With detailed balance with unit sticking on r²SCAN+rVV10//rev-vdW-DF2, we obtain for Mo(N(CH3)2)4 adsorbed on Mo(321) (remark: the same calculation in rev-vdW-DF2 missed its lab check on binding energies; some starts fell apart, so it may be short-lived) a log10(kd/s⁻¹) for desorption at 200 °C of -28.9, a log10(kd/s⁻¹) for desorption at 300 °C of -20.0 and a log10(kd/s⁻¹) for desorption at 400 °C of -13.8.
With detailed balance with unit sticking on optB88-vdW//rev-vdW-DF2, we obtain for C2H4* on Ir(111) (remark: the same calculation in rev-vdW-DF2 missed its lab check on binding energies) a log10(kd/s⁻¹) for desorption at 200 °C of 3.1, a log10(kd/s⁻¹) for desorption at 300 °C of 5.5 and a log10(kd/s⁻¹) for desorption at 400 °C of 7.1.